Calculated properties

Formula & Symmetry & Case & Theory & Remark & Result \\
\hline
alpha-alumina & - & Al-site Pd, net spin moment: 1 μB for charge -2, 0 μB for charge -3 & DFT-r2SCAN & such energies were too low in their lab check & vertical defect-to-conduction-band transition energy, initial charge -3 2.90 eV; Eem^vert (h⁺ capture, initial q = -3) 4.25 eV \\
α-quartz silica & P3₂21 & O-site N neighboring Si-site Ge, charge +1, spin 1, about C1 symmetry, nucleus: O with 2 Si at 1.58 to 1.64 Å, 2.6 Å from the atom with the most spin & PBEsol on HSE06 geometries & - & Fermi contact hyperfine coupling a_iso of ¹⁷O -4.66 MHz; ¹⁷O dipolar hyperfine coupling T (A∥ = a_iso + 2T) -7.72 MHz; ¹⁷O CQ -4.46 MHz; N↑ − N↓ in the atom's Voronoi cell 0.098 electrons \\
isolated slab with 8 metal-atom layers built from bulk P42/nmc ZrO₂ in the (112) orientation & - & indices based on a 3.6 × 3.6 × 5.2 Å unit cell, Cl substituted for 1 O per 37 Å² on each face, 2 Cl per O removed & r²SCAN+rVV10 & not checked against measurements; it may have no barrier to the lower form; only metastable & average nearest-neighbour bond length in cation plane 1 counted inwards from the surface (mean of upper and lower faces) 2.177 Å; average nearest-neighbour bond length in cation plane 2 counted inwards from the surface (mean of upper and lower faces) 2.133 Å; average nearest-neighbour bond length in cation plane 3 counted inwards from the surface (mean of upper and lower faces) 2.159 Å; average nearest-neighbour bond length in cation plane 4 counted inwards from the surface (mean of upper and lower faces) 2.149 Å \\
single copper adatom on suspended monolayer HfSe₂ (1T polytype) without defects & - & - & RPBE on r²SCAN+rVV10 geometries & the same calculation in r2SCAN+rVV10 missed its lab check & binding energy at the most stable site, relative to the free atom (positive = bound) 1.99 eV \\
p(2×2) asymmetric-dimer reconstruction of clean Ge(100) & - & C atom (in C2H5Zn; bonded to 3 H and C) of reacted ZnEt2 (split into C2H5Zn (on Ge) and C2H5 (on Ge)), areal coverage of 0.78 per square nanometer & r²SCAN on r²SCAN+rVV10 geometries & other products may be lower & Bader effective charge of carbon in the ground state -0.02 e; Bader charge on core-ionised C, counting the hole's positive charge -1.07 e; ΔN_Bader of the adsorbate (core-hole state minus ground state, overestimates charge transfer) 0.22 \\
Pd₃In & Pm-3m & - & DFT-HSE06 & not checked against measurements & spin-summed Fermi surface area 27.1 Å⁻²; vF (Fermi-surface average) 7.96 ×10⁵ m/s; density of states at the Fermi level 0.530 states/(eV atom) \\
initially bare W(110), after adsorbing 21.2 H per nm² & - & 0.85 nm² cell & rev-vdW-DF2//r²SCAN+rVV10 & r2SCAN+rVV10 missed its lab check on level shifts & E_vac − EF 4.92 eV; change in surface work function compared with the surface before modification -0.08 eV \\
Pt2Al3 & P-3m1 & interstitial Pt & r²SCAN + defect scattering theory & not checked against measurements; spin-orbit coupling would change it & direction-averaged residual resistivity per atomic percent in the dilute limit 17.3 μΩ cm per at.%; dρ_0,a/dc (c → 0) 13.8 μΩ cm per at.%; residual resistivity increase per at.% of defects along [001], dilute limit 24.5 μΩ cm per at.% \\
adsorbed SiH₃SiH₂ on Ru(10-11) & - & - & optB88-vdW//rev-vdW-DF2 & the same calculation in rev-vdW-DF2 missed its lab check; some starts fell apart, so it may be short-lived & formation energy relative to SiH₄(g) and H₂(g) -2.54 eV \\
indium- and fluorine-doped TiO₂ anatase (2 In in place of titanium and 2 F in place of oxygen in 8 formula units) & - & lowest-energy configuration found, relaxed to zero stress, space group P-421m, parent anatase axes with a ≤ b & PBEsol on r²SCAN+rVV10 geometries & not checked against measurements & average a-axis dynamical effective charge of oxygen -2.85 e; average Z*bb(O) -2.85 e; average Born effective charge of O along the c axis -2.84 e; average a-axis dynamical effective charge of fluorine -2.14 e; average Z*bb(F) -2.14 e; average Born effective charge of F along the c axis -1.01 e \\
gaseous OsOF2 & - & name: difluorooxoosmium & ωB97X-D3(BJ) & - & harmonic vibrational wavenumber (mode 1 of 6, in increasing order) 160 1/cm; harmonic vibrational wavenumber (mode 2 of 6, in increasing order) 181 1/cm; harmonic vibrational wavenumber (mode 3 of 6, in increasing order) 236 1/cm; harmonic vibrational wavenumber (mode 4 of 6, in increasing order) 662 1/cm; harmonic vibrational wavenumber (mode 5 of 6, in increasing order) 699 1/cm; harmonic vibrational wavenumber (mode 6 of 6, in increasing order) 1168 1/cm \\
(-111)-oriented monoclinic HfO₂ after surface hydroxylation (2.3 × 10¹⁴ terminal and 2.3 × 10¹⁴ bridging OH groups/cm²) & - & Cl atom (in Cl4Mo; bonded to Mo, and to Hf of the surface; Cl-Mo 2.61 Å, Cl-surface Hf 2.57 Å) of the adsorbed product of the step O-H* + MoCl5 → O-MoCl4* + HCl, areal coverage of 0.76 per square nanometer & PBEsol ΔSCF on r²SCAN+rVV10 geometries & not checked against measurements; the product may have lower forms & EB(Cl 2p3/2) − EB(Cl 2p3/2, Cl bonded to H in HCl gas) -3.97 eV \\